Computed values

Sn-O scission by HF(aq) in Sn(CH3)(OH)2-OSn(OH)2CH3 (Sn-oxo resist cluster model), +3 explicit H₂O, c(etchant) = 1 mol/L, metal first coordinates the entering group, alternative to the most favorable path found | ωB97M-V/C-PCM//B3LYP-D4 (remark: this method missed its lab check; the metal has fewer neighbors than in many solids, so may react far more easily than its film; the metal may hold too few waters; ωB97M-V's barriers on metals are below measured ones; forms with a further bridge, which can be much lower, were left out) | largest free energy barrier at 25 °C measured from the reactants or any preceding minimum: 34.1 kJ/mol
aqueous-phase reaction of H2O2 with the hafnium silicate model cluster Hf(OSiH3)2(OH)–OSiH3 that breaks the Hf–O bond but preserves the O–O bond, pathway with the entering group first bound to the metal, at 1 M etchant with 3 more explicit waters | PBE0-D3(BJ)/SMD//B3LYP-D4 (remark: this method missed its lab check; the metal has fewer neighbors than in many solids, so may react far more easily than its film; the metal may hold too few waters; ωB97M-V's barriers on metals are below measured ones; forms with a further bridge, which can be much lower, were left out) | largest free energy barrier at 25 °C measured from the reactants or any preceding minimum: 51.1 kJ/mol | decadic logarithm of the Eyring–Polanyi rate per bond in s⁻¹ at 25 °C with etchant at 1 mol dm⁻³: 3.8
aqueous reaction between HF and SiF3-CH2CH2SiH3 (a cluster analogue of SiC or SiCO) that breaks the Si–C linkage, 3 extra explicit H2O, [etchant] = 1 M, associative pathway | ωB97M-V/C-PCM//B3LYP-D4 (remark: this method missed its lab check) | largest free energy barrier at 25 °C measured from the reactants or any preceding minimum: 145.1 kJ/mol | decadic logarithm of the Eyring–Polanyi rate per bond in s⁻¹ at 25 °C with etchant at 1 mol dm⁻³: -12.6
aqueous cleavage of the Si-O bond of Si(OH)2F-OH by two HF, extra explicit H2O: 3, etchant: 1 mol/L, preassociated, mechanism: associative, path: alternative to lowest found | r2SCAN-D4/SMD//B3LYP-D4 (remark: this method missed its lab check) | largest free energy barrier at 25 °C measured from the reactants or any preceding minimum: 39.6 kJ/mol
Si(CH3)F2–OSiH3 + H3PO4 (aqueous Si–O cleavage, low-k organosilicate cluster model), with 3 extra explicit water molecules and 1 M etchant, via an associative route other than the lowest route identified | r2SCAN-D4/SMD//B3LYP-D4 (remark: this method missed its lab check) | largest free energy barrier at 25 °C measured from the reactants or any preceding minimum: 58.2 kJ/mol
Sn-O scission by H3PO4(aq) in Sn(OH)3-OSn(OH)2CH3 (Sn-oxo resist cluster model), pathway with the entering group first bound to the metal, at 1 M etchant with 3 more explicit waters | r2SCAN-D4/SMD//B3LYP-D4 (remark: this method missed its lab check; rough, as its top isn't a saddle; the metal has fewer neighbors than in many solids, so may react far more easily than its film; the metal may hold too few waters; ωB97M-V's barriers on metals are below measured ones; forms with a further bridge, which can be much lower, were left out) | largest free energy barrier at 25 °C measured from the reactants or any preceding minimum: 41.3 kJ/mol | decadic logarithm of the Eyring–Polanyi rate per bond in s⁻¹ at 25 °C with etchant at 1 mol dm⁻³: 5.6
reaction Si(SiH3)3-SiH3 + OH⁻ (Si-Si cleavage, aqueous, Si cluster model), 3 extra explicit H2O, [etchant] = 1 M, associative pathway | PBE0-D3(BJ)/SMD//B3LYP-D4 (remark: this method missed its lab check) | largest free energy barrier at 25 °C measured from the reactants or any preceding minimum: 63.3 kJ/mol | decadic logarithm of the Eyring–Polanyi rate per bond in s⁻¹ at 25 °C with etchant at 1 mol dm⁻³: 1.7
H2O2 cleavage of the Al-N bond in Al(NH2)2(NH3)-NHAl(NH2)2(NH3), a cluster model of AlN, in aqueous solution, with the O-O bond of H2O2 left intact, +3 explicit H₂O, c(etchant) = 1 mol/L, metal first coordinates the entering group, alternative to the most favorable path found | LC-ωPBE-D3(BJ)/SMD//B3LYP-D4 (remark: this method missed its lab check; the metal has fewer neighbors than in many solids, so may react far more easily than its film; the metal may hold too few waters; ωB97M-V's barriers on metals are below measured ones; forms with a further bridge, which can be much lower, were left out) | largest free energy barrier at 25 °C measured from the reactants or any preceding minimum: 59.8 kJ/mol
HF attack on a Zn(OH)(H2O)2-TeH cluster representing ZnTe with Zn–Te bond rupture in aqueous medium, pathway with the entering group first bound to the metal, at 1 M etchant with 3 more explicit waters | ωB97M-V/C-PCM//B3LYP-D4 (remark: this method missed its lab check; a structure keeps a stray imaginary mode; the metal has fewer neighbors than in many solids, so may react far more easily than its film; the metal may hold too few waters; ωB97M-V's barriers on metals are below measured ones) | largest free energy barrier at 25 °C measured from the reactants or any preceding minimum: 49.7 kJ/mol | decadic logarithm of the Eyring–Polanyi rate per bond in s⁻¹ at 25 °C with etchant at 1 mol dm⁻³: 4.1
OH⁻-mediated Si–Si scission of SiH3-SiH3 (a cluster representing silicon) in aqueous medium, 6 extra explicit H2O, [etchant] = 1 M, associative pathway | LC-ωPBE-D3(BJ)/SMD//B3LYP-D4 (remark: this method missed its lab check) | largest free energy barrier at 25 °C measured from the reactants or any preceding minimum: 58.7 kJ/mol | decadic logarithm of the Eyring–Polanyi rate per bond in s⁻¹ at 25 °C with etchant at 1 mol dm⁻³: 2.5
the aqueous cleavage of the Si-C bond of SiF3-C2H5 (a cluster model of a low-k film, as made or after a plasma) by water, 3 further explicit waters, in pure water, an alternative to the lowest path found, associative path | DLPNO-CCSD(T)/CBS//B3LYP-D4 plus ωB97M-V/SMD solvation (remark: this method missed its lab check) | largest free energy barrier at 25 °C measured from the reactants or any preceding minimum: 161.8 kJ/mol
H3O⁺-mediated Ge–Si bond hydrolysis in Ge(SiH3)3–SiH3 (SiGe cluster model) in aqueous solution, dissociative mechanism, 3 additional explicit waters, etchant concentration 1 mol/L | LC-ωPBE-D3(BJ)/SMD//B3LYP-D4 (remark: this method missed its lab check; ωB97M-V's barriers for Ge and SiGe are far above those from measured etch rates) | largest free energy barrier at 25 °C measured from the reactants or any preceding minimum: 216.8 kJ/mol | decadic logarithm of the Eyring–Polanyi rate per bond in s⁻¹ at 25 °C with etchant at 1 mol dm⁻³: -25.2